DFT results

Formula & Symmetry & Case & Functional & Remark & Result \\
\hline
cubic HgRh$_2$S$_4$ & Fd-3m, cubic & - & evGW0 from r2SCAN & - & E$_g$^dir (evGW₀) 1.46 eV \\
triclinic La$_2$MgMoO$_6$ & P-1, triclinic & He$_{\mathrm{i}}$ & r2SCAN meta-GGA & in a cell of 20 atoms & E$_{bind}$ (single He interstitial) -1.70 eV; effective volume of one added helium atom 5.9 Å^3 \\